{"formula": "Zr2Zn", "sg": "I4/mmm", "xc": "DFT-r2SCAN", "remark": "doubtful: it includes the strain energy of another functional's geometry", "formation energy [eV/atom]": -0.20}
{"formula": "Ga4N3As", "sg": "Pmm2", "xc": "DFT-PBE", "volume [Å³/atom]": 14.2}